## Ba5Al6O14 (Cmc2_1, #36), (110)-oriented surface
r2SCAN meta-GGA results
specific surface energy: 0.91 J/m²